Calculations on a neutral Co antisite on the Al site (CoAl) in Al2 Co2 Ir1 Pt1 Ti2 (space group No. 115) (32-site supercell, all Δμ = 0 relative to the elemental phases) with DFT (PBEsol) yield a defect formation enthalpy ΔHf of 1.9 eV.